DFT results

one Ta atom on free-standing pristine monolayer WSe2 in the 1H phase, under 4% biaxial tension, adsorption site, 81-atom periodic sheet by HSE06+rVV10 on r²SCAN+rVV10 geometries => HOMO level, with the atom-side vacuum level as zero -4.56 eV, lowest unoccupied level relative to vacuum on the atom side -4.13 eV
Pb adatom on a free-standing InSe monolayer containing a single top-layer Se vacancy, adatom arriving from the upper side, at its relaxed position, 63-atom periodic layer by r²SCAN+rVV10 => HOMO level, with the atom-side vacuum level as zero -5.52 eV, lowest unoccupied level relative to vacuum on the atom side -4.72 eV
single Cs atom on free-standing monolayer 1H-MoTe2 with a single Mo vacancy, adsorption site, 62-atom periodic sheet by r²SCAN+rVV10 => HOMO level, with the atom-side vacuum level as zero -3.72 eV, lowest unoccupied level relative to vacuum on the atom side -3.17 eV
one Mn atom adsorbed on 6% biaxially tensile-strained free-standing pristine monolayer h-BN, adsorption site, 72-atom periodic sheet by r²SCAN+rVV10 => HOMO level, with the atom-side vacuum level as zero -4.43 eV, lowest unoccupied level relative to vacuum on the atom side -2.67 eV
single Cs adatom on suspended monolayer 1H (trigonal prismatic) MoS2 with one Mo site occupied by Re, adsorption site, 81-atom periodic sheet by HSE06+rVV10 on r²SCAN+rVV10 geometries (remark: the spin state depends on the k-mesh) => HOMO level, with the atom-side vacuum level as zero -3.36 eV, lowest unoccupied level relative to vacuum on the atom side -2.92 eV
one niobium atom on an unsupported 1H-phase MoTe2 monolayer with one tellurium vacancy on the upper side, adatom arriving from the upper side, at its relaxed position, 62-atom periodic layer by HSE06+rVV10 on r²SCAN+rVV10 geometries => HOMO level, with the atom-side vacuum level as zero -4.77 eV, lowest unoccupied level relative to vacuum on the atom side -3.75 eV
one Cs atom on free-standing monolayer 1T-PtSe2 with one Pt vacancy, where it lands from above, in a periodic sheet of 47 atoms by r²SCAN+rVV10 => HOMO level, with the atom-side vacuum level as zero -3.80 eV, lowest unoccupied level relative to vacuum on the atom side -3.51 eV